Computed values

MACE-MPA-0+D3(BJ) (machine-learned potential) gives β-GaSe (+2% strain along [11-20], no Poisson relaxation) an E(ε) − E(0) of 2.700 meV atom⁻¹ and a uniaxial tensile stress (negative in compression) of 1.701 GPa. PBEsol gives Fe3Ir2Ni5 in P3m1, No. 156 a mean atomic volume of 11.6 Å3/atom. SG4 gives La3LuO9Y2 in P3m1, No. 156 a CBM effective mass of 2.07 m_e. SG4 gives Zr2NbSi2 in P4/mbm (-2.4% uniaxial strain along [110]) a mean atomic volume of 17.1 Å3/atom. SevenNet-0 (machine-learned potential) predicts that Ni2CoPb in F-43m has an elastic stiffness coefficient c11 of 131.4 GPa, an elastic stiffness coefficient c12 of 149.8 GPa and an elastic stiffness coefficient c44 of 25.41 GPa. r2SCAN+D3(BJ) gives Pt3S4Se6Ta2 in P3m1, No. 156 a calculated bandgap energy of 0.00 eV. r2SCAN gives Al5As4In2P3 in R3m, No. 160 a direction-averaged hole mass mh (harmonic mean) of 0.309 m_e. PET-OMat-S (machine-learned potential) gives Mo3Zr4 in C2/m, No. 12 a lowest optical phonon frequency at Γ (imaginary shown as negative) of 110.4 cm^-1. PET-MAD-S 1.6 (machine-learned potential) gives AsAuC2Ta4 in P-6m2, No. 187 (biaxially strained by +1.6% in the (0001) plane, cell otherwise fixed) an E(ε) − E(0) of 9.696 meV atom⁻¹ and an avg. in-plane stress (+ = tension) of 6.589 GPa. HSE06 gives CdCeNi in P-62m, No. 189 a ΔHf of -0.28 eV atom⁻¹. MACE-MPA-0 (machine-learned potential) predicts that Hg3S2Se in P-4m2, No. 115 has a mean atomic volume of 28.4 Å3/atom. HISS gives C6H4N2O4 in P21/c, No. 14 a calculated minimum direct energy gap of 3.590 eV and a median photon energy hν for optical transitions of 7.129 eV. PBEsol predicts that Cu2GaSc2 in P4/mbm, No. 127 (+1.2% uniaxial strain parallel to [110]) has a calculated bandgap energy of 0.00 eV. PBEsol predicts that Co2NbV3 in P4/mmm, No. 123 has a net magnetic moment μ of 0.43 μB per atom. PBEsol predicts that Cl6In2LaTl in R3, No. 146 (remark: doubtful) has a CBM effective mass of 2.43 m_e. HSE06 predicts that HfO8Ta3 in Cmmm, No. 65 has a calculated bandgap energy of 0.00 eV.